Calculated properties

MgMnTe2 (space group Cm) (uniaxial strain ε = +1.5% along [001]) was studied in GGA-PBEsol, where its net magnetization equals 0.0 μ_B/atom.

CuNb (space group Cmcm) was studied in PET-MAD-S 1.6 (machine-learned potential) (remark: without LO-TO splitting), where its highest Γ-point phonon frequency equals 261 cm⁻¹.